Calculated properties

PBEsol ΔSCF on r2SCAN+rVV10 geometries gives an N atom (bonded to H, and to N of the surface; accepting 2 H bonds from N) of intact adsorbed NH on β-Si3N4(0001) (6.0 NH2/nm², 6.0 NH/nm²) (areal coverage of 0.67 per square nanometer) (remark: its lab check passed, but had no case like this; at best metastable, as a reacted form is lower) a core-level N 1s binding energy (from the vacuum level of the adsorbate-free surface, calibrated to one measured line) of 401.67 eV and a core-level N 1s binding-energy shift (relative to the substrate's own line) of 1.12 eV.
HSE06 ΔSCF on r2SCAN+rVV10 geometries predicts that an N atom (in H6NSi2; bonded to 2 Si, and to Si of the surface) of reacted trisilylamine (split into H6NSi2 (on Si) and SiH3 (on O)) on dried amorphous SiO2 substrate with exposed, strained silicon sites and 1.4 × 10¹⁴ free OH groups per cm² (areal coverage of 0.69 per square nanometer) (remark: its lab check passed, but had no case like this; one small patch, and a learned potential made the glass; the surface is metastable, as it has a lower form; other products may be lower) has a core-level N 1s binding energy (from the vacuum level of the adsorbate-free surface, calibrated to one measured line) of 403.63 eV.